DFT results

[r²SCAN+U+rVV10] Tl3V2Br9 [P63/mmc]: mean atoms-in-molecules (AIM) basin volume for Tl = 32.0 Å3, mean atoms-in-molecules (AIM) basin volume for V = 10.1 Å3, mean atoms-in-molecules (AIM) basin volume for Br = 33.0 Å3
[r2SCAN] rhombohedral LaNiPdAl [#160]: mean atoms-in-molecules (AIM) basin volume for La = 22.8 Å3, mean atoms-in-molecules (AIM) basin volume for Ni = 20.3 Å3, mean atoms-in-molecules (AIM) basin volume for Pd = 25.1 Å3, mean atoms-in-molecules (AIM) basin volume for Al = 10.7 Å3